DFT results

Compound, Space group, System, Functional, Remark, Result
GaPO2S2, P1, "Te dopant on a S site (site 1 of 2), substituted fraction x = 1/12", r²SCAN, doubtful: the cell isn't fully relaxed, ΔE_sub 1.2 eV
K2AuMnBr6, P-1, "Cs substituting for K, 1 in 6", OFR2, -, total magnetic moment per cell 12 Bohr magnetons; highest spin moment of any atom 3.788 Bohr magnetons
Sr3CaFe4O12, Amm2, "K dopant on a Sr site (site 3 of 3), substituted fraction x = 1/6", GGA-PBEsol, "doubtful: the k-mesh, or the interpolation on it, may be too coarse", lattice parameter a 7.504 angstrom; b 7.510 angstrom; c 7.523 angstrom; relative change in volume per atom -0.551 %
Ru4RhNi, P3m1, "(11-20) slab, d_slab = 8.0 Å", HSE, -, mean density of states in a window of roughly ±0.2 eV centred on E_F 0.883 states/eV per atom
Pb8S5Se3, P-1, "neutral H interstitial, 32-atom cell, from the pure elements", HSE, doubtful: it includes the strain energy of another functional's geometry, ΔE_f 1.4 eV
LiRuO3, Pnma, "(001) surface, 10.0 Å film", GGA-PBEsol, -, WF 5.7 eV
ordered AlP0.5Sb0.5, R3m, "(11-20) slab, d_slab = 10.3 Å", BEEF-vdW, -, CBM depth below vacuum 4.5 eV
TaNb6MoC4, P3m1, "neutral N interstitial, 48-atom cell, from the pure elements", SG4, doubtful: it includes the strain energy of another functional's geometry, ΔE_f -2.6 eV
In5Ga3PAs7, Pmm2, -, r²SCAN, -, theoretical widest DOS gap near the Fermi level E_F 0.302 eV; theoretical HOMO-LUMO gap 0.302 eV
Y4AsP2Se, P2/m, "S dopant on a Se site, substituted fraction x = 1/4", rev-vdW-DF2, doubtful: it includes the strain energy of another functional's geometry, ΔE_sub -0.6 eV
Cu7Al, Fm-3m, "neutral vacant Cu site (next to 2 Al and 10 Cu), supercell size: 32 atoms", LDA, -, mean density of states in a window of roughly ±0.4 eV centred on E_F 0.291 states/eV per atom
Pb3Cd3S5Se, P1, "neutral antisite Pb on the S sublattice (site 3 of 5), 24-atom host supercell, chemical potentials taken from the elemental phases", GGA-PBEsol, -, ΔE_f 3.1 eV
HfRhCuAl, F-43m, -, MACE-MPA-0 (machine-learned potential), -, average volume per atom 15 Å^3/atom
Hf2TaS3Te3, Cm, "isolated sheet, 2-layer stack", rVV10, -, mean density of states in a window of roughly ±0.2 eV centred on E_F 0.448 states/eV per atom
V4Cr5, C2/m, -, GGA-PBEsol, -, heat of formation -0.1 eV atom⁻¹
Pt2SSe2Te, P21, -, rVV10, -, heat of formation -0.2 eV atom⁻¹